DFT results

Crystal & Space group & Functional & Result \\
\hline
PdNi$_2$Mn & No. 123 & DFT (r2SCAN) & wavelength (dip in reflectance) 700 nm; reflectance (dip in reflectance) 50 % \\
Co$_5$Si & No. 65 & DFT (r2SCAN) & elastic constant (C11) 280 GPa; elastic constant (C12) 170 GPa; elastic constant (C13) 168 GPa; elastic constant (C22) 384 GPa; elastic constant (C23) 78.7 GPa; elastic constant (C33) 394 GPa \\
lacunar spinel V$_4$AlS$_8$ & No. 216 & r²SCAN + SOC & orbital moments (spins along a, V) -0.012 μB \\
kagome metal V$_3$KSb$_5$ & - & r²SCAN+rVV10 & interband ε2 (0.5 eV) 21; interband ε2 (0.75 eV) 22; interband ε2 (1 eV) 21; interband ε2 (1.25 eV) 13; interband ε2 (1.5 eV) 12; interband ε2 (2 eV) 13 \\
Zr$_5$Na$_4$O$_{12}$ & No. 164 & r²SCAN shifted to the HSE06 gap & refractive index at long wavelengths 1.87; electronic permittivity 3.51; refractive index at 589 nm 1.91; birefringence at long wavelengths 0.014; birefringence at 589 nm 0.015; Abbe number 35 \\
Sn$_2$FeSc$_6$ & No. 189 & DFT (r2SCAN) & bulk modulus 72 GPa \\
epsilon-NbN & - & DFT (r2SCAN) & states at the Fermi level per eV per atom of its element (Nb 4d) 0.20; states at the Fermi level per eV per atom of its element (N 2p) 0.042 \\
Bi$_3$Sr$_5$N & No. 140 & r²SCAN+rVV10 shifted to the HSE06 gap & calculated onset above band gap 0.01 eV; onset of direct absorption at 10 per μm 1.53 eV; direct absorption at 589 nm 7.5 per μm; efficiency of an ideal solar cell 0.5 μm thick by direct absorption 32.1 % \\
RhPt3Al4 & R3 & DFT (r2SCAN) & permittivity at 633 nm (ε1) 1.2; permittivity at 633 nm (ε2) 18 \\
CaTi4Se8 & R-3m & DFT (r2SCAN) & bulk over shear modulus 1.49; longitudinal sound speed 4.01 km/s; transverse sound speed 2.39 km/s; mean sound speed 2.64 km/s; Debye temperature 271 K; minimum lattice thermal conductivity 0.58 W/(m K) \\
RuCrVSi & No. 216 & DFT (r2SCAN) & reflectance (450 nm) 60 %; reflectance (550 nm) 58 %; reflectance (633 nm) 51 %; reflectance (650 nm) 51 % \\
SnRh$_6$La$_2$B & No. 166 & DFT (r2SCAN) & field gradient Vzz (Sn) -17.9 ×10²¹ V/m²; field gradient's asymmetry (Sn) 0.00; field gradient Vzz (B) -0.06 ×10²¹ V/m²; field gradient's asymmetry (B) 0.00; quadrupole coupling size (B) 0.057 MHz; highest NQR line (B) 0.029 MHz \\